Computed values

Task: estimate the HSE06 on r2SCAN geometries result for an In atom (bonded to 5 O; to 6 O without the defect; 3.93 Å from the defect) at interstitial H (charge -1; as H on metal; nearest metals Ga at 1.6 Å, Zn at 1.8 Å, Ga at 2.9 Å, In at 3.0 Å and Ga at 3.2 Å) in amorphous form of InGaZnO4 (remark: such values missed their lab check, which had only other elements; a learned potential made the glass; usually not the lowest form at this charge).
Answer: ¹¹⁵In C_Q -202 MHz

Task: estimate the r2SCAN result for an In atom (bonded to 5 O; to 6 O without the defect; 2.19 Å from the defect) at an O vacancy (charge 0; the missing O was bonded to 3 In and 1 Zn; nearest metals Zn at 1.8 Å, In at 1.9 Å, In at 2.1 Å, In at 2.2 Å and In at 3.6 Å) in amorphous indium gallium zinc oxide with an atomic ratio of In:Ga:Zn = 2:1:1 (remark: such values missed their lab check, which had only other elements; a learned potential made the glass; includes a lasting rearrangement of the glass).
Answer: ¹¹⁵In C_Q 159 MHz and asymmetry parameter of the nuclear quadrupole interaction 0.62

Task: estimate the LAK on r2SCAN geometries result for an In atom (bonded to 5 O at 2.08 to 2.21 Å) in amorphous In-Zn oxide (In:Zn = 2:1) (defect-free, quenched sample 1) (remark: such values missed their lab check, which had only other elements; a learned potential made the glass).
Answer: ¹¹⁵In C_Q 272 MHz

Task: estimate the r2SCAN result for an In atom (bonded to 6 O; 3.88 Å from the defect) at an O vacancy (charge +2; the missing O was bonded to 2 In and 1 Zn; nearest metals Zn at 2.2 Å, In at 2.3 Å, In at 2.7 Å, Zn at 3.2 Å and In at 3.3 Å) in amorphous indium gallium zinc oxide with an atomic ratio of In:Ga:Zn = 5:1:3 (remark: such values missed their lab check, which had only other elements; a learned potential made the glass).
Answer: ¹¹⁵In C_Q 222 MHz and asymmetry parameter of the nuclear quadrupole interaction 0.56